DFT results

Within OFR2, Pd2CuAgSn8 (space group I4/mmm, no. 139) is found to have a density of states within about 0.4 eV of the Fermi level of 0.419 states/eV per atom.
Ag3Au2Sn (space group C2, no. 5) was studied in AM05, where its density of states within about 0.4 eV of the Fermi level equals 0.260 states/eV per atom and its energy of mixing from Au5Sn and Ag5Sn in the R32 structure equals -30.54 meV/atom.
Within mTASK, Ge3P4 (space group Fd-3m, no. 227) is found to have a density of states within about 0.4 eV of the Fermi level of 0.391 states/eV per atom.
Y2MnFe3Al4C2 (space group Fmmm) was studied in GGA-PBEsol, where its density of states within about 0.4 eV of the Fermi level equals 0.630 states/eV per atom, its shear modulus (Hill average) equals 115.7 GPa, its Young's modulus (Hill average) equals 280.1 GPa, its highest zone-centre vibration of the computed cell equals 728.2 cm⁻¹, its energy of mixing from YMn2Al2C and YFe2Al2C in the P4/mmm structure equals 2.829 meV/atom and its Poisson's ratio (Hill average) equals 0.210.
HgPt3Al8 (space group Pm-3m) was studied in DFT-LDA (remark: doubtful), where its density of states within about 0.4 eV of the Fermi level equals 0.399 states/eV per atom.
Fe3AlGe2 (space group Cmmm, no. 65) was studied in HSE, where its density of states within about 0.4 eV of the Fermi level equals 0.334 states/eV per atom, its spin polarisation near the Fermi level equals -7.39 % and its largest spin moment on one atom equals 2.724 μB.
Mg5NbO6 (space group C2/m) was studied in vdW-DF2 (remark: doubtful: a missing or small moment may come from starting with too little spin, or none), where its density of states within about 0.4 eV of the Fermi level equals 0.618 states/eV per atom.
La6SbAs2Te3 (space group C2/m, no. 12) was studied in SCAN, where its density of states within about 0.4 eV of the Fermi level equals 0.434 states/eV per atom.
ordered Sn0.5Si0.5C2 (space group P1, no. 1) was studied in r²SCAN (remark: doubtful: the cells may differ in a second way, such as a distortion that only some of them made, so their differences needn't come from the stated change), where its density of states within about 0.4 eV of the Fermi level equals 0.149 states/eV per atom.
Within GGA-PBEsol, Zr2O (space group Pnnm, no. 58) is found to have a density of states within about 0.4 eV of the Fermi level of 0.504 states/eV per atom.
As (space group C2/m, no. 12) was studied in mTASK, where its density of states within about 0.4 eV of the Fermi level equals 0.071 states/eV per atom.
Within GGA-PBEsol, Nb4Rh4Sn3Sb (space group P-43m) (-1% biaxial strain in the (111) plane) is found to have a density of states within about 0.4 eV of the Fermi level of 0.837 states/eV per atom, an energy relative to the unstrained cell of 3.176 meV/atom and a mean in-plane stress, positive in tension of -2.700 GPa.
Within HSE, ordered Sn0.25Ge1.75C (space group P3m1, no. 156) is found to have a density of states within about 0.4 eV of the Fermi level of 0.113 states/eV per atom.
Within GGA-PBEsol, Sc2PdLi (space group Immm) is found to have a density of states within about 0.4 eV of the Fermi level of 0.877 states/eV per atom and a highest zone-centre vibration of the computed cell of 377.6 cm⁻¹.
IrIn (space group Pm-3m, no. 221) was studied in TM, where its density of states within about 0.4 eV of the Fermi level equals 0.522 states/eV per atom.
ordered W0.75Mo0.25 (space group R-3m, no. 166) was studied in HSE, where its density of states within about 0.4 eV of the Fermi level equals 0.370 states/eV per atom.
Within mBEEF, Ca4La4IrRu (space group I4/mmm) is found to have a density of states within about 0.4 eV of the Fermi level of 0.908 states/eV per atom.
Within GGA-PBEsol, SrPdAs (space group I41md, no. 109) is found to have a density of states within about 0.4 eV of the Fermi level of 0.432 states/eV per atom and a highest zone-centre vibration of the computed cell of 222.5 cm⁻¹.
Within r²SCAN, Lu2TiCo3 (space group P2/m) (remark: doubtful) is found to have a density of states within about 0.4 eV of the Fermi level of 0.444 states/eV per atom, a spin polarisation near the Fermi level of 25.94 % and a largest spin moment on one atom of 1.257 μB.
TaVIr6Al4 (space group I4/mmm, no. 139) was studied in DFT-LDA, where its density of states within about 0.4 eV of the Fermi level equals 0.375 states/eV per atom.
RhPdO2 (space group R-3m, no. 166) was studied in r2SCAN+rVV10, where its density of states within about 0.4 eV of the Fermi level equals 0.206 states/eV per atom.
Rh6ZnGaSn4 (space group P6/mmm, no. 191) (lattice parameters set to Co6ZnGaSn4 values) was studied in BLYP+SOC, where its density of states within about 0.4 eV of the Fermi level equals 0.563 states/eV per atom.
Within MS-B86bl, ordered Mo0.5W0.5Ge2 (space group Cmmm, no. 65) is found to have a density of states within about 0.4 eV of the Fermi level of 0.250 states/eV per atom.
Within GGA-PBEsol, ordered CaHf0.5Zr0.5P2 (space group P2/m, no. 10) is found to have a density of states within about 0.4 eV of the Fermi level of 0.172 states/eV per atom, a shear modulus (Hill average) of 57.25 GPa, a Young's modulus (Hill average) of 141.0 GPa, a highest zone-centre vibration of the computed cell of 330.4 cm⁻¹, a Poisson's ratio (Hill average) of 0.232 and a longitudinal speed of sound in a polycrystal of 5.819 km/s.